Simulation summary

Crystal	Symmetry	Case	Method	Remark	Electronic density of states near the Fermi level (within about 0.4 eV) [states/eV per atom]
Na4TcO5	I4	-	DFT (PBEsol)	doubtful: the cells may be in different spin or electronic states, so their differences needn't come from the stated change	0.483
yttrium zirconium phosphide (Y2ZrP3)	I4/mmm, tetragonal	neutral interstitial P (P_i), 30-site supercell	r2SCAN meta-GGA	-	0.227
Y2PtNi3Si4	P-4m2	neutral Y vacancy, 30-atom cell	HSE06 hybrid DFT	-	0.380
zirconium platinum silicide (Zr2PtSi2)	P4/mbm, tetragonal	-	HSE06 hybrid DFT	-	0.316
calcium ruthenium iridium silicide (Ca2RuIr3Si4)	P-4m2, tetragonal	-	MS0	-	0.441
calcite-type titanium borate	R-3c, rhombohedral	Zr substitutional on Ti (Zr_Ti), 1 of 8 replaced	r2SCAN meta-GGA	doubtful: the cells may differ in a second way, such as a distortion that only some of them made, so their differences needn't come from the stated change	0.279
barium zinc antimonide (BaZn2Sb2)	I4/mmm, tetragonal	Si substitutional on Sb (Si_Sb), 1 of 10 replaced	r2SCAN meta-GGA	-	0.246
Zr8C4O3	C2/m, monoclinic	neutral H in an interstitial position (H_i), 30-site supercell	DFT (PBEsol)	-	0.349
tantalum tin selenide (Ta2Sn3Se10)	P-3m1, trigonal	-	r²SCAN+D3(BJ)-ATM	-	0.278
tantalum niobium vanadium nitride (TaNb2VN4)	P-6m2, hexagonal	W substitutional on vanadium (W_V), 1 of 4 replaced	HSE06 hybrid DFT	-	0.084
ordered YIr2Ge0.5Si1.5	P-4m2, tetragonal	neutral vacancy on the Ir sublattice (V_Ir) (site 2 of 3), 30-site supercell	r²SCAN+SOC	-	0.455
indium bismuth selenide (In3Bi3Se8)	R-3m, rhombohedral	-	OFR2	-	0.249